Calculated properties

N$_{2}$O* → N$_{2}$* + O* on Cp-precovered Ru(0001) (1.9 Cp/nm²), 1.59 nm² cell; harmonic transition-state theory on RPBE//rev-vdW-DF2; log10 of the forward rate constant in s⁻¹ at 200 °C: 11.7; log10 of the forward rate constant in s⁻¹ at 300 °C: 12.0; log10 of the forward rate constant in s⁻¹ at 400 °C: 12.2; log10 of the reverse reaction rate per site in s⁻¹ at unit coverages and 300 °C: -12.3; log10 of the unblocked reaction probability per gas-surface encounter at 300 °C (no blocking by the layer): -1.8
reaction Rh(EtCp)(cod)* → Rh(EtCp)* + cod* on Rh(211) precovered with 1.1 (EtCp) per nm², 1.78 nm² cell, cod: 1,5-cyclooctadiene; harmonic transition-state theory on RPBE//rev-vdW-DF2 (remark: an adsorbate's ring lies on the surface, and has nearly left its metal; DFT didn't follow the whole path; may be too fast, as any rise to the separated fragments isn't counted; the reactant is unbound in this method, so this means little); log10 of the forward rate constant in s⁻¹ at 200 °C: 1.9; log10 of the forward rate constant in s⁻¹ at 300 °C: 3.6; log10 of the forward rate constant in s⁻¹ at 400 °C: 4.9